Simulation summary

DFT-LDA predicts that HfO2 in the tetragonal P42/nmc structure with Er replacing 6.25% of the cations, charge-balanced by vacancies on 1.56% of the O sites (epitaxially strained to the (111) plane of the polar phase at 0% biaxial strain, in its own lowest-energy orientation, single Hf30Er2O63 SQS) (remark: the same calculation in r2SCAN+rVV10 missed its lab check; the tetragonal cell is distorted, and is tetragonal only on average) has a ΔE vs. polar Pca21 film of 29.0 meV per formula unit.

r2SCAN+rVV10 predicts that vacancy-compensated Y-doped HfO2 in the antipolar Pbca structure, 12.5% Y on cation sites, 3.12% V_O on O sites (epitaxially strained to the (111) plane of the polar phase at -2% biaxial strain, in its own lowest-energy orientation, single Hf28Y4O62 SQS) (remark: not checked against measurements) has a ΔE vs. polar Pca21 film of 2.7 meV per formula unit.

HSE06 on r2SCAN+rVV10 geometries predicts that Hf0.5Zr0.5O2 in the tetragonal P42/nmc structure with Gd replacing 6.25% of the cations, charge-balanced by vacancies on 1.56% of the O sites (epitaxially strained to the (001) plane of the polar phase at +2% biaxial strain, in its own lowest-energy orientation, single Hf15Zr15Gd2O63 SQS) (remark: the same calculation in r2SCAN+rVV10 missed its lab check; the tetragonal cell is distorted, and is tetragonal only on average) has a ΔE vs. polar Pca21 film of -48.9 meV per formula unit.

r2SCAN+rVV10 gives antipolar orthorhombic (Pbca) ZrO2 with uncompensated vacancies on 3.12% of the O sites (clamped to the polar phase's (111) plane at +2% biaxial strain, in its own lowest orientation, Zr32O62 cell) (remark: not checked against measurements) a ΔE vs. polar Pca21 film of -3.6 meV per formula unit.

DFT (PBEsol) predicts that Hf0.5Zr0.5O2 in the tetragonal P42/nmc structure with Be replacing 3.12% of the cations, charge-balanced by vacancies on 1.56% of the O sites (epitaxially strained to the (111) plane of the polar phase at -2% biaxial strain, in its own lowest-energy orientation, single Zr16Hf15BeO63 SQS) (remark: the same calculation in r2SCAN+rVV10 missed its lab check; the tetragonal cell is distorted, and is tetragonal only on average) has a ΔE vs. polar Pca21 film of -5.4 meV per formula unit.

DFT-LDA gives HfO2 in the tetragonal P42/nmc structure with Ba replacing 6.25% of the cations, charge-balanced by vacancies on 3.12% of the O sites (epitaxially strained to the (001) plane of the polar phase at -2% biaxial strain, in its own lowest-energy orientation, single Hf30Ba2O62 SQS) (remark: the same calculation in r2SCAN+rVV10 missed its lab check; the tetragonal cell is distorted, and is tetragonal only on average) a ΔE vs. polar Pca21 film of 0.5 meV per formula unit.

DFT (PBEsol) gives polar orthorhombic (Pca21) ZrO2 with Lu on 6.25% of the cation sites and compensating vacancies on 1.56% of the O sites (epitaxially strained to the (111) plane of the polar phase at -2% biaxial strain, in its own lowest-energy orientation, single Zr30Lu2O63 SQS) (remark: not checked against measurements) a ΔE vs. polar Pca21 film of -0.8 meV per formula unit.

HSE06 on r2SCAN+rVV10 geometries predicts that Hf0.5Zr0.5O2 in the tetragonal P42/nmc structure with Ba replacing 3.12% of the cations, charge-balanced by vacancies on 1.56% of the O sites (epitaxially strained to the (111) plane of the polar phase at 0% biaxial strain, in its own lowest-energy orientation, single Zr16Hf15BaO63 SQS) (remark: the same calculation in r2SCAN+rVV10 missed its lab check; the tetragonal cell is distorted, and is tetragonal only on average) has a ΔE vs. polar Pca21 film of 39.7 meV per formula unit.